compound & space group & theory & formation energy [eV per atom] \\
\hline
Cd$_3$Cu$_9$GeSb$_3$Se$_{13}$ & R3 & DFT-r2SCAN & -0.31 \\
Mg2NiCuSnSb & R3m & r2SCAN+rVV10 & -0.31 \\
MgSSeY & Cmcm & DFT-r2SCAN & -1.72 \\
Al$_4$N$_4$OZn & Cmc2$_1$ & DFT-r2SCAN & -1.65 \\